First-principles data

r²SCAN run on NaAg₃Ge₂O₆ [P6₃/mcm] (remark: no self-trapped carrier was found) finished: stabilization energy due to electron self-trapping = 0.00 eV
r2SCAN+rVV10 run on TiO(SO₄)·H₂O [P-1] finished: stabilization energy due to electron self-trapping = 0.72 eV, self-trapped electron level depth = 1.67 eV, Ti-site electron polaron level below the conduction band edge = 1.67 eV
r²SCAN run on Na₂MoO₄ [R-3] finished: stabilization energy due to electron self-trapping = 1.05 eV, self-trapped electron level depth = 2.28 eV, Mo-site electron polaron level below the conduction band edge = 2.28 eV
r²SCAN run on AgPb₂Nb₃O₁₀ [Cm] finished: stabilization energy due to electron self-trapping = 0.17 eV, self-trapped electron level depth = 0.62 eV
r²SCAN run on Rb₂MoO₄ [Pnma] finished: stabilization energy due to electron self-trapping = 1.07 eV, self-trapped electron level depth = 2.37 eV, Mo-site electron polaron level below the conduction band edge = 2.37 eV
r²SCAN run on α-SnWO₄ finished: stabilization energy due to electron self-trapping = 0.17 eV, self-trapped electron level depth = 0.79 eV
r²SCAN run on Ti₂TaNb₂O₇(PO₄)₃ [P2/c] finished: stabilization energy due to electron self-trapping = 0.29 eV, self-trapped electron level depth = 0.74 eV
r²SCAN run on CsGa₄O(OH)₃F₈ [Cm] (remark: no self-trapped carrier was found) finished: stabilization energy due to electron self-trapping = 0.00 eV